Simulation summary

According to r2SCAN, Ba4Cu3ScO9 [Pm-3n] has an intraband plasma frequency of 2.71 eV, a root-mean-square Fermi velocity of 6.48 ×10⁵ m/s and a product of electrical resistivity ρ and carrier mean free path λ of 43.5 ×10⁻¹⁶ Ω m². According to r2SCAN, Ag₂Au₈Si [No. 44] has a bare intraband plasma frequency ħω_p of 5.03 eV, a lowest principal unscreened plasma frequency of 3.52 eV, a plasmonic quality factor −ε1/ε2 at 633 nm of 1.4, an αs (opaque sample) of 26 %, a visible light transmittance of a 10 nm film of 35 % and a spectral width of the hyperbolic regime of 0.00 eV. According to r2SCAN, MgMn₂S₄ [No. 10] has a Curie–Weiss θ of 76 K. According to r2SCAN, Sr₃LaAl₈ [No. 156] has a mean Bader charge on strontium atoms of 1.21 e, a mean Bader charge on lanthanum atoms of 1.13 e and a mean Bader charge on aluminum atoms of -0.59 e. According to r2SCAN, ZrRuRhIn [F-43m] has a ΔEf of -0.71 eV per atom. According to r2SCAN, Ca3Au2Ga [P4/mmm] has a gallium electric field gradient (Vzz) of -4.70 ×10²¹ V/m², a ηQ(Ga) of 0.00, a Ga quadrupolar coupling magnitude of 19.4 MHz and a highest Ga NQR frequency of 9.72 MHz. According to r2SCAN+rVV10, C₁₃H₁₂N₄O₂ [No. 2] has an occupation n_2p per C atom of 2.6, a band center ε_2p − E_VBM of occupied C states of -5.80 eV, an occupation n_1s per H atom of 0.6, a band center ε_1s − E_VBM of occupied H states of -7.16 eV, an occupation n_2p per O atom of 4.7 and a band center ε_2p − E_VBM of occupied O states of -5.11 eV. At the r2SCAN with spin–orbit coupling level, C₁₁H₁₅FN₂O₅ [No. 5] shows a hole-band spin splitting of 0.00 meV and a conduction-band spin splitting of 0.00 meV. According to r2SCAN, Mg₄Ir₂InSi [No. 187] has an Ir–In nearest-neighbor distance of 2.54 Å, an Ir–Si nearest-neighbor distance of 2.54 Å, a Mg–Ir nearest-neighbor distance of 2.81 Å and a first-neighbor distance r(Mg–Mg) of 2.85 Å. At the r2SCAN level, YFe₂P₂ [No. 139] shows an Y 4d contribution to N(EF) in states per eV per Y atom of 0.31, a Fe 3d contribution to N(EF) in states per eV per Fe atom of 0.54 and a P 3p contribution to N(EF) in states per eV per P atom of 0.091. According to r2SCAN, Y₂IrSn [No. 123] has a mean Bader charge on yttrium atoms of 1.60 e, a mean Bader charge on iridium atoms of -1.99 e and a mean Bader charge on tin atoms of -1.21 e. According to r2SCAN+rVV10, RbTlPuCl₆ [No. 163] has an effective density of states at the valence band edge at room temperature of 4.2e+20 cm^-3, a VB1–VB2 splitting in the spin channel of the VBM of 0.00 eV and an energy distance to the opposite-spin VBM of 0.18 eV.